When Ca3MgPd3 (space group Cmcm) is calculated with PBEsol, the bulk modulus B is 58 GPa.
When tetragonal W2Tc3Al (space group P4/mmm) is calculated with r2SCAN, the bulk modulus B is 274 GPa.
We ran r2SCAN on Ta2Zn3Al14Si (space group R-3m) and found that its bulk modulus B is 106 GPa.
We ran r2SCAN on tetragonal Fe2PtCu (space group P4/mmm) and found that its bulk modulus B is 194 GPa.